DFT results

compound	symmetry	case	method	remark	result
B2 NiAl	Pm-3m, #221	pressurized to 2.5 GPa	LDA	-	electronic density of states near the Fermi level (within about 0.2 eV) 0.390 states/eV per atom; average band velocity magnitude at EF 7.678 10⁵ m/s
RbKRe4As4	C2/m, #12	-	LDA	-	electronic density of states near the Fermi level (within about 0.2 eV) 0.508 states/eV per atom
AuCu2	P-3m1, #164	ε_[0001] = -1%, uniaxial	revPBE	-	electronic density of states near the Fermi level (within about 0.2 eV) 0.294 states/eV per atom; average band velocity magnitude at EF 10.89 10⁵ m/s; E_strained − E_unstrained 0.590 meV/atom; axial stress under uniaxial loading (tensile positive) -1.461 GPa
Ti2PtNiSi4	Pm, #6	-	LDA	-	electronic density of states near the Fermi level (within about 0.2 eV) 0.324 states/eV per atom
TiTaCN	P4/mmm, #123	at the lattice parameters of TiHfCN	LAK	-	electronic density of states near the Fermi level (within about 0.2 eV) 0.364 states/eV per atom; average band velocity magnitude at EF 7.843 10⁵ m/s
VOBr	-	isolated sheet, εxx = +4%, other strain components zero, x ∥ shortest lattice vector	PBE	-	electronic density of states near the Fermi level (within about 0.2 eV) 0.768 states/eV per atom; spin polarisation near the Fermi level 100 %; largest local magnetic moment (spin contribution) 1.900 μB; E_strained − E_unstrained 10.46 meV/atom; uniaxial stress (tension positive) 3.906 N/m
In	Fm-3m, #225	-	vdW-DF-C09	-	electronic density of states near the Fermi level (within about 0.2 eV) 0.467 states/eV per atom; average band velocity magnitude at EF 14.24 10⁵ m/s; elastic stiffness c11 39.87 GPa; elastic stiffness c12 40.57 GPa; elastic stiffness c44 10.37 GPa
TaMoCSi	R3m	+1.6% biaxial strain in the (0001) plane	r2SCAN	-	electronic density of states near the Fermi level (within about 0.2 eV) 0.763 states/eV per atom; average band velocity magnitude at EF 3.814 10⁵ m/s; E_strained − E_unstrained 3.566 meV/atom; average in-plane stress (tensile positive) 2.678 GPa
PdO	P42/mmc	on the lattice of NiO	PBEsol	-	electronic density of states near the Fermi level (within about 0.2 eV) 0.103 states/eV per atom
CoPt2Ni2Si4	P3m1, #156	ε_[0001] = -1%, uniaxial	LDA	-	electronic density of states near the Fermi level (within about 0.2 eV) 0.480 states/eV per atom; E_strained − E_unstrained 0.879 meV/atom; axial stress under uniaxial loading (tensile positive) -2.191 GPa
RuCoNiSi6	P3m1, #156	ε_[1-100] = +2%, uniaxial	PBEsol	-	electronic density of states near the Fermi level (within about 0.2 eV) 0.347 states/eV per atom; E_strained − E_unstrained 2.338 meV/atom; axial stress under uniaxial loading (tensile positive) 2.747 GPa
Na2CuBi	Fm-3m, #225	pressurized to 8 GPa	PBEsol	-	electronic density of states near the Fermi level (within about 0.2 eV) 0.392 states/eV per atom; average band velocity magnitude at EF 6.449 10⁵ m/s
Ga2SbP2As	Imm2	-	SCAN	-	electronic density of states near the Fermi level (within about 0.2 eV) 0.119 states/eV per atom
Sb4Bi3Br3	C2/m, #12	-	PBEsol	-	electronic density of states near the Fermi level (within about 0.2 eV) 0.549 states/eV per atom
Lu2AgTl	Fm-3m	at 1.5 GPa	PBEsol	-	electronic density of states near the Fermi level (within about 0.2 eV) 0.687 states/eV per atom; average band velocity magnitude at EF 3.027 10⁵ m/s
CoPdNi	P-3m1, #164	-	PBEsol	-	electronic density of states near the Fermi level (within about 0.2 eV) 1.244 states/eV per atom; spin polarisation near the Fermi level -71.53 %; largest local magnetic moment (spin contribution) 1.785 μB
In2BPSb2	Imm2, #44	-	PBEsol	doubtful	electronic density of states near the Fermi level (within about 0.2 eV) 0.128 states/eV per atom
Rh3Ag3Sb2	P4mm	on the lattice of Co3Ag3Sb2	PBE	-	electronic density of states near the Fermi level (within about 0.2 eV) 0.539 states/eV per atom
CuZr	Pm-3m, #221	-	r2SCAN	-	electronic density of states near the Fermi level (within about 0.2 eV) 1.349 states/eV per atom; average band velocity magnitude at EF 3.010 10⁵ m/s
CoNiO2	R-3m, #166	biaxial ε∥ = -2.4%, (11-20) plane	PBE	-	electronic density of states near the Fermi level (within about 0.2 eV) 0.679 states/eV per atom; average band velocity magnitude at EF 1.101 10⁵ m/s; spin polarisation near the Fermi level -99.95 %; largest local magnetic moment (spin contribution) 2.363 μB; E_strained − E_unstrained 7.695 meV/atom; average in-plane stress (tensile positive) -4.993 GPa
WReO6	P4/mmm, #123	-	PBE	-	electronic density of states near the Fermi level (within about 0.2 eV) 0.170 states/eV per atom
Zr4WC5	R-3m, #166	-	PW91	-	electronic density of states near the Fermi level (within about 0.2 eV) 0.241 states/eV per atom
SrCu2O3	Cmmm	-	LDA+U	-	electronic density of states near the Fermi level (within about 0.2 eV) 0.313 states/eV per atom
PrAu2Al2	P4/nmm, #129	biaxial ε∥ = -1.5%, (110) plane	PBEsol	doubtful	electronic density of states near the Fermi level (within about 0.2 eV) 1.705 states/eV per atom; spin polarisation near the Fermi level 68.14 %; E_strained − E_unstrained -3.542 meV/atom
Heusler CrFe2Al	-	-	WC	-	electronic density of states near the Fermi level (within about 0.2 eV) 1.157 states/eV per atom; average band velocity magnitude at EF 1.171 10⁵ m/s; spin polarisation near the Fermi level 81.33 %; largest local magnetic moment (spin contribution) 0.849 μB
MoCr3	Cmmm, #65	+3% [010] uniaxial strain, lateral dimensions fixed	PBEsol	-	electronic density of states near the Fermi level (within about 0.2 eV) 0.792 states/eV per atom; average band velocity magnitude at EF 4.593 10⁵ m/s; E_strained − E_unstrained 14.50 meV/atom; axial stress under uniaxial loading (tensile positive) 12.22 GPa
MoAl	Cmme, #67	-	optB86b-vdW	-	electronic density of states near the Fermi level (within about 0.2 eV) 0.644 states/eV per atom; average band velocity magnitude at EF 4.850 10⁵ m/s
NbBGe2	R3m	-	PBE	-	electronic density of states near the Fermi level (within about 0.2 eV) 0.336 states/eV per atom; average band velocity magnitude at EF 6.484 10⁵ m/s
TiTe2	P63/mmc, #194	at the lattice parameters of MoTe2	rev-vdW-DF2	-	electronic density of states near the Fermi level (within about 0.2 eV) 0.677 states/eV per atom; elastic stiffness c11 26.64 GPa; elastic stiffness c12 82.46 GPa; elastic stiffness c13 21.70 GPa; elastic stiffness c33 53.57 GPa; elastic stiffness c44 11.28 GPa
TiHf2C2N	I4mm	-	LAK	-	electronic density of states near the Fermi level (within about 0.2 eV) 0.199 states/eV per atom
ZrTaCSi	R3m, #160	pressurized to 9 GPa	PBE	-	electronic density of states near the Fermi level (within about 0.2 eV) 0.620 states/eV per atom; average band velocity magnitude at EF 4.208 10⁵ m/s
CoNiSi2	Pmn21	-1% biaxial strain in the (100) plane	PBE	-	electronic density of states near the Fermi level (within about 0.2 eV) 0.341 states/eV per atom; E_strained − E_unstrained 0.940 meV/atom; average in-plane stress (tensile positive) -1.226 GPa